- dehydrated amorphous SiO₂ with strained, exposed Si sites and 1.4 free OH/nm², surface Si atom (bonded to 4 O, and to O of the adsorbate; 1.5 Å below the adsorbate-free surface's top heavy atom) beside intact adsorbed Si(OEt)4, adsorbed at a surface density of 0.69 × 10¹⁴ per cm²: r2SCAN on r2SCAN+rVV10 geometries (remark: one small patch, and a learned potential made the glass; the surface is metastable, as it has a lower form; at best metastable, as a reacted form is lower) ground-state QTAIM charge of Si 3.23 e, net Bader charge of the core-ionized silicon atom, core-hole charge included 3.36 e